## Cs2Cd5SnSe8 [P-42m]
r²SCAN+rVV10 results
magnetic moment: 0.00 μB per atom

## TbTeF [P213]
r2SCAN results
remark: 4f moments left out
magnetic moment: 0.00 μB per atom

## Ni3PdPt2O9 [P3c1]
r²SCAN+U results
magnetic moment: 0.00 μB per atom

## Ra2CaWO6 [Fm-3m]
r²SCAN+U results
magnetic moment: 0.00 μB per atom